We ran r²SCAN with HSE06 band edges on an interstitial hydrogen atom (Hᵢ) in Cd₂P₆O₁₇ (P2₁/c, #14) (under the most favorable growth conditions for the defect) (remark: By its imaginary polar vibration the perfect crystal would distort at 0 K, and these numbers are for the undistorted form) and found that its formation energy ΔEf with the Fermi level at the center of the bandgap is 1.03 eV. When a selenium antisite on the gallium site (SeGa) in calcium selenogallate (I422, #97) (under the most favorable growth conditions for the defect) is calculated with r²SCAN+rVV10 with HSE06 band edges (remark: further charges may be stable), the formation energy ΔEf with the Fermi level at the center of the bandgap is 1.74 eV.